First-principles data

PBEsol predicts that the (100) surface of InBi (space group P4/nmm) (14.9 Å film) has a mean density of states in a window of roughly ±0.2 eV centred on EF of 0.432 states/eV per atom.
PBEsol predicts that the (001) surface of MoAl12 (space group Im-3) (11.3 Å film) (remark: doubtful) has a mean density of states in a window of roughly ±0.2 eV centred on EF of 0.451 states/eV per atom.
PBE predicts that a (10-10)-oriented surface of Pb2CGe (space group P6_3mc) (7.1-Å-thick slab) has a mean density of states in a window of roughly ±0.2 eV centred on EF of 0.502 states/eV per atom.
rSCAN gives Ge5C (space group P3m1) a mean density of states in a window of roughly ±0.2 eV centred on EF of 0.072 states/eV per atom.
RPBE predicts that CuO (space group P4_2/mmc) has a mean density of states in a window of roughly ±0.2 eV centred on EF of 0.554 states/eV per atom and a Fermi-surface average of vF of 2.984 10⁵ m/s.
r2SCAN+SOC gives a (0001)-oriented surface of Sn3Bi2 (space group P-3m1) (14.0-Å-thick slab) (remark: doubtful: the k-mesh, or the interpolation on it, may be too coarse) a mean density of states in a window of roughly ±0.2 eV centred on EF of 0.552 states/eV per atom.
PBE gives a (11-20)-oriented surface of NiAg (space group P-6m2) (8.2-Å-thick slab) a mean density of states in a window of roughly ±0.2 eV centred on EF of 1.121 states/eV per atom and a largest single-site spin moment (m_max) of 0.500 Bohr magnetons.
WC predicts that a (0001) film of Ti (about 9 Å thick, with Ag for the outermost Ti) has a mean density of states in a window of roughly ±0.2 eV centred on EF of 1.081 states/eV per atom.
PBE gives B2 HfCo (space group Pm-3m) a mean density of states in a window of roughly ±0.2 eV centred on EF of 0.757 states/eV per atom, a Fermi-surface average of vF of 4.000 10⁵ m/s, a spin polarization near EF of 12.81 % and a largest single-site spin moment (m_max) of 1.028 Bohr magnetons.
PBEsol predicts that a (101)-oriented surface of B11 TiCu (16.6-Å-thick slab) has a mean density of states in a window of roughly ±0.2 eV centred on EF of 0.817 states/eV per atom.
PBE gives a (110) film of Ni2HgSi (~8 Å thick, indexed on the ordered crystal's axes) (remark: doubtful) a mean density of states in a window of roughly ±0.2 eV centred on EF of 0.430 states/eV per atom.
LDA gives TaWO4 (space group Cmmm) a mean density of states in a window of roughly ±0.2 eV centred on EF of 0.445 states/eV per atom.
revPBE predicts that a (100)-oriented surface of ordered PdGe0.5Si0.5 (space group Pmn2_1) (3.5-Å-thick slab) has a mean density of states in a window of roughly ±0.2 eV centred on EF of 0.468 states/eV per atom.
revPBE+D3(BJ) gives a (0001)-oriented surface of Cu3Ga (space group P6_3/mmc) (8.5-Å-thick slab) a mean density of states in a window of roughly ±0.2 eV centred on EF of 0.358 states/eV per atom.
PBEsol predicts that a (110) film of InTe (ca. 11 Å thick, outermost indium exchanged for lead) has a mean density of states in a window of roughly ±0.2 eV centred on EF of 0.372 states/eV per atom.
WC gives a (0001)-oriented surface of Co3Ga (space group P6_3/mmc) (6.1-Å-thick slab) a mean density of states in a window of roughly ±0.2 eV centred on EF of 1.268 states/eV per atom, a spin polarization near EF of -69.03 % and a largest single-site spin moment (m_max) of 1.561 Bohr magnetons.